First-principles data

| crystal | case | theory | stretched Al-N bond length in the TS geometry (bond breaking) [Å] | magnitude of the TS imaginary frequency with the slab atoms held fixed [cm^-1] | net QTAIM charge on the adsorbate in the transition state [e] | ZPE(TS) − ZPE(reactant state) [eV] |
|---|---|---|---|---|---|---|
| the reaction Al(N(CH3)2)I2* → AlI2* + N(CH3)2* on Al/Sc-terminated Al3Sc(111) | - | rev-vdW-DF2 | 3.19 | 24 | -0.93 | -0.06 |
| step Al(N(CH3)2)Cl2* → AlCl2* + N(CH3)2* on the Al/Co-terminated CoAl(110) surface | - | rev-vdW-DF2 | 2.32 | 75 | -0.15 | -0.05 |
| formation of Al(CH3CH(CH2)CH3)* and Me-amd* from the adsorbed Al(CH3CH(CH2)CH3)(Me-amd) complex on aluminum/iridium-terminated IrAl(110) | Me-amd: N,N'-dimethylacetamidinate | rev-vdW-DF2 | 2.68 | 148 | 0.49 | 0.04 |
| Al(N(CH3)2)(C2H5)2* → Al(C2H5)2* + N(CH3)2* on the Al-terminated Al3Ti(110) surface | - | rev-vdW-DF2 | 2.62 | 204 | -0.75 | -0.03 |